formula & symmetry & method & density of states N(E) averaged over approximately EF ± 0.4 eV [states/eV per atom] & mixing enthalpy with respect to P4/mmm TiNbCo6 and P4/mmm TiTaCo6 [meV atom⁻¹] \\
\hline
ordered TiTa0.5Nb0.5Co6 & #139 & DFT (PBEsol) & 1.196 & 0.048 \\